First-principles data

1. hexagonal Mn3Al9Si (space group P63/mmc): r²SCAN with spin–orbit coupling orbital contribution to the Mn magnetic moment with spins oriented along the c axis 0.017 μB, local orbital moment on Mn for spin quantisation along the a axis 0.021 μB
2. Ge(110)/GaP(110) heterointerface: r²SCAN+rVV10 with dielectric-dependent hybrid r²SCAN band edges (remark: this method missed its lab check) ΔE_c (Ge relative to GaP) -0.52 eV; vs experiment: the interface of Ge with GaP: conduction band offset = 0.77 eV (GaP's edge is the higher, (110) face, amorphous Ge on GaP(110), photoemission)